Calculated properties

LaCoAl (P21/c), (010) surface, 8.8 Å film | HSE12 | work function 3.18 eV